{"compound": "amorphous Si3N4 with 4.3 NH2 and 4.3 NH per nm², carrying the product of Ru(chd)(CO)3 → Ru(chd)(CO)2* + CO", "system": "reaction Ru(chd)(CO)2* + H2 → Ru(chd)(CO)(H2)* + CO (with the co-reactant's H-H bond parted), surface cell area 1.16 nm²", "method": "HSE06-D3(BJ)//r²SCAN+rVV10", "remark": "not checked against measurements; a lower path may exist; its edge-sharing tetrahedra may be unusually reactive; one patch of a glass that a learned potential made; the slab has a lower form", "barrier height measured from the adsorbed state [eV]": 1.80, "ΔETS (vs. separated reactants) [eV]": 1.62}
{"compound": "monoclinic hafnium oxide", "system": "Sn–vacancy defect pair (Sn_Hf–v_Hf), most stable configuration on the diffusion path", "method": "DFT-PBEsol", "remark": "a rival form or path lies close; not checked against measurements", "relaxation volume (charge state -4, electron reservoir at the VBM) [Å³]": 14.1, "relaxation volume for q = -4, EF at the CBM [Å³]": 8.1}